{"formula": "BaCaO4", "sg": "Cmmm, No. 65", "case": "periodic 1/1 multilayer", "xc": "HSE06", "avg. distance from Ca to its 10 NNs [Å]": 2.650}